{"compound": "LaRhCuZn", "space_group": "R3m, no. 160", "method": "DFT-r2SCAN", "cell parameter a [Å]": 4.300, "c lattice constant [Å]": 14.66}